{"compound": "Cs3F5", "space_group": "Fdd2, No. 43", "method": "r2SCAN shifted to the HSE06 gap", "computed absorption onset relative to the band gap [eV]": 0.00, "direct absorption edge (α = 10 μm⁻¹) [eV]": 2.53, "direct contribution to the absorption coefficient at 589 nm [per μm]": 0.00, "theoretical maximum power conversion efficiency of a 0.5 μm thick solar cell from direct absorption [%]": 10.0}